DFT results

formula & symmetry & case & theory & remark & result \\
\hline
pair of neutral Ar and Ti atoms in vacuum & - & state: lowest found, energy reference: free atoms & scalar-relativistic r2SCAN & not checked against measurements & interaction energy ΔE$_{int}$ at 0.2 Å 7685.2 eV; interaction energy ΔE$_{int}$ at 0.25 Å 4935.1 eV; interaction energy ΔE$_{int}$ at 0.3 Å 3254.4 eV; interaction energy ΔE$_{int}$ at 0.35 Å 2226.7 eV; interaction energy ΔE$_{int}$ at 0.4 Å 1580.9 eV; interaction energy ΔE$_{int}$ at 0.45 Å 1151.9 eV \\
HCO(ads) → CH(ads) + O(ads) on CoSi(100) with mixed Co/Si termination & - & - & RPBE//rev-vdW-DF2 & not checked against measurements & reaction energy E$_{rxn}$, non-interacting separate adsorbates -0.11 eV \\
pair of neutral S and Hg atoms in vacuum & - & state: lowest found, energy reference: free atoms & scalar-relativistic Hartree-Fock & not checked against measurements & interaction energy ΔE$_{int}$ at 1.3 Å 39.49 eV; interaction energy ΔE$_{int}$ at 1.4 Å 26.02 eV; interaction energy ΔE$_{int}$ at 1.5 Å 17.04 eV; interaction energy ΔE$_{int}$ at 1.6 Å 11.05 eV; interaction energy ΔE$_{int}$ at 1.8 Å 4.530 eV; interaction energy ΔE$_{int}$ at 2 Å 1.911 eV \\
one F atom replacing one O atom in a-InGaZnO$_4$ & - & charge +1, as a fluoride ion, with F bonded to Ga at 2.04 Å, Ga at 2.13 Å, In at 2.27 Å & r²SCAN & a learned potential made the glass & highest harmonic LVM wavenumber of the defect in a rigid host 357 cm^-1; QTAIM charge of that F atom -0.80 e \\
anatase polymorph of TiO$_2$ with substitution of 1 Ti by In and 1 O by F in every 8 formula units & - & lowest arrangement found, stress-free, space group Cmm2, the ideal anatase cell's axes a ≤ b & LDA & the same calculation in r2SCAN+rVV10 missed its lab check & soft-mode frequency ω$_s$ in the a direction 256 cm^-1; b-axis soft-mode frequency 125 cm^-1; soft-mode wavenumber along c 348 cm^-1; a-axis soft-mode contribution normalized to the a-axis ionic dielectric constant 0.30; soft-mode fraction of the ionic dielectric tensor component ε$_{ion}$,bb 0.22; ratio of the soft-mode dielectric strength to the ionic permittivity along c 0.34 \\
gaseous GaCl2(NMe2)⁻ & - & doublet, anion of: dichloro(dimethylamido)gallium & ωB97X-D3(BJ) & - & net atomic charge of gallium in the Hirshfeld scheme 0.17 e; Hirshfeld charge per Cl atom -0.39 e; NMe₂ fragment Hirshfeld charge -0.39 e; Ga Hirshfeld spin population 0.66; Hirshfeld atomic spin population of each Cl 0.09; dimethylamido ligand spin population from Hirshfeld analysis 0.15 \\
unpassivated clean InN(10$\bar{1}$0) surface & - & reaction Ga (adatom) + In (top layer) → Ga (top layer) + In (adatom) (incorporation of an adatom), surface cell area 1.61 nm² & r2SCAN+rVV10 & not checked against measurements & ΔE$_{inc}$ (negative if favourable) -1.19 eV \\
surface reaction SiHOCH$_3$_ads → CH$_3$O_ads + SiH_ads on NbSi$_2$(10$\bar{1}$2), Si termination & - & - & harmonic transition-state theory on rev-vdW-DF2 & this method missed its lab check on barriers & log10 of the reverse reaction rate per site in s⁻¹ at unit coverages and 300 °C 6.9 \\
(001)-oriented polar orthorhombic Hf$_{0.5}$Zr$_{0.5}$O$_2$ (space group Pca2_1) between short-circuited (110)-oriented molybdenum electrodes & - & 8 cation planes thick, ordered alloy, bcc Mo strained to fit the film, abrupt single-domain model, polarization counted from cubic fluorite, with Ta in place of all the outermost cations and 1/2 O added for each outermost cation at its top interface & PBEsol on r2SCAN+rVV10 geometries & not checked against measurements; such voltages were far off in lab checks, mostly with the wrong sign & built-in potential V$_{bi}$ (n-type Schottky barrier at the top electrode minus that at the bottom, at D = 0) 0.09 V \\
alpha-quartz SiO2 & P3221 & interstitial Si, charge +1, spin 1/2, about C1 symmetry, nucleus: O with 2 Si at 1.61 to 1.63 Å, 1.61 Å from the atom with the most spin & PBEsol on HSE06 geometries & the state is in doubt & a$_{iso}$(¹⁷O) -1.47 MHz; anisotropic part b of the ¹⁷O hyperfine interaction (A∥ = a$_{iso}$ + 2b) -12.2 MHz; ¹⁷O C$_Q$ -3.99 MHz; Voronoi spin population of the atom 0.074 electrons \\
polar orthorhombic (Pca21) ZrO2 with Gd on 6.25% of the cation sites and Ta on 6.25% of the cation sites & - & stress-free, one quasi-random Zr28Gd2Ta2O64 cell & r²SCAN & not checked against measurements & lattice parameter a 5.295 Å; b-axis lattice parameter 5.087 Å; unit-cell dimension along the c axis 5.111 Å \\
CH3CH2CH2CH3 adsorbed on Si-terminated C49-TiSi2(021) (axes a < c < b) & - & - & r2SCAN+rVV10//rev-vdW-DF2 & the same calculation in rev-vdW-DF2 missed its lab check on binding energies & harmonic free energy of adsorption at 10 Pa and 200 °C 0.77 eV; harmonic free energy of adsorption at 10 Pa and 300 °C 0.99 eV; harmonic free energy of adsorption at 10 Pa and 400 °C 1.20 eV \\
Au2TiAl & Fm-3m & r2SCAN structure & LAK & the lattice has imaginary phonons at 295 K in one or more functionals & ρλ at constant λ 13.4 ×10⁻¹⁶ Ω m² \\
O$_3$ adsorbed on the clean W(110) surface & - & coverage 0.88 per nm², reacted: split into 3 × O (on W), 2 O-O bonds opened & r2SCAN+rVV10 & - & non-local van der Waals contribution to the adsorption energy -0.31 eV \\
pair of neutral Kr and Zr atoms in vacuum & - & lowest-energy state found, zero impact parameter, as a function of c.m. collision energy & scalar-relativistic PBE0 & not checked against measurements & distance of closest approach at 1 eV 2.372 Å; distance of closest approach at 3 eV 2.111 Å; distance of closest approach at 10 eV 1.794 Å; distance of closest approach at 30 eV 1.495 Å; distance of closest approach at 100 eV 1.175 Å; distance of closest approach at 300 eV 0.894 Å \\
In-Ga-Zn oxide (amorphous, 1:3:6 metal atomic ratio) & - & O atom (neighbours Ga at 1.85 Å (which has 4 O), Ga at 1.85 Å (3 O), In at 2.19 Å (4 O); 2.29 Å from the defect) at an O vacancy holding one H (charge 0; as H on metal; the missing O was bonded to 2 In, 1 Ga and 1 Zn; nearest metals In at 1.9 Å, Zn at 2.0 Å, Ga at 2.6 Å, In at 2.6 Å and Zn at 3.0 Å) & r²SCAN & a learned potential made the glass; this form is never the stable one in HSE06 & l = 0 component of the spin population in the atom's PAW augmentation sphere 0.005 electrons; p-electron spin moment of the atom within its PAW sphere 0.043 electrons \\